amorphous In2O3, 11 non-hydroxyl O atoms (those within 4 Å of the defect) at interstitial H (charge +1; as a hydroxyl; nearest metals In at 2.5 Å, In at 2.6 Å, In at 2.6 Å, In at 3.0 Å and In at 3.4 Å) by r2SCAN meta-GGA (remark: not checked against measurements; a learned potential made the glass; without the cell's charged background, about 0.2 eV higher per unit of positive charge) → mean initial-state O 1s binding-energy shift (relative to the same atoms without the defect) 0.13 eV